Simulation summary

compound	case	method	remark	result
formation of surface-bound Al(acac) and one Cl adatom from Al(acac)Cl adsorbed on the Al/Co-terminated (110) facet of CoAl	acac: acetylacetonate	harmonic transition-state theory on optB88-vdW//rev-vdW-DF2	the same calculation in rev-vdW-DF2 missed its lab check on barriers	log10 of the reverse rate constant in s⁻¹ at 300 °C, per site at unit coverages 10.5
the reaction Si3H8* + Cl* → SiH3SiH2SiH2* + HCl* on Si-terminated hexagonal MoSi2(10-11)	-	harmonic transition-state theory on optB88-vdW//rev-vdW-DF2	the same calculation in rev-vdW-DF2 missed its lab check on barriers; a bond is so stretched that an adsorbate may be little more than its pieces; a lower path, on which other bonds change too, may exist	log10 of the reverse rate constant in s⁻¹ at 300 °C, per site at unit coverages 1.6
the reaction AlH2Br* → AlHBr* + H* on Al-terminated γ-TiAl(110)	-	harmonic transition-state theory on RPBE//rev-vdW-DF2	-	log10 of the reverse rate constant in s⁻¹ at 300 °C, per site at unit coverages 9.0; reactive sticking coefficient at 300 °C (log10) 0.0
the reaction RhH(PF3)3* → RhH(PF3)2* + PF3* on Rh(111)	-	harmonic transition-state theory on optB88-vdW//rev-vdW-DF2	the same calculation in rev-vdW-DF2 missed its lab check on barriers; a bond is so stretched that an adsorbate may be little more than its pieces; a ligand is bound by another atom than usual; no saddle was found on the path	log10 of the reverse rate constant in s⁻¹ at 300 °C, per site at unit coverages 7.9